{"formula": "4H-SiC", "case": "Ni in an interstitial position, 4H polytype, charge +2, spin 1, about C3v symmetry, nucleus: C with 4 Si at 1.91 to 1.95 Å and 1 Ni at 2.26 Å, 2.26 Å from the atom with the most spin, mean of 3 alike", "xc": "r2SCAN on HSE06 geometries", "remark": "in a test radical the isotropic part was over 25% off the all-electron value", "carbon-13 contact hyperfine coupling [MHz]": 24.2, "dipolar ¹³C hyperfine coupling constant T (A∥ = a_iso + 2T) [MHz]": 5.86}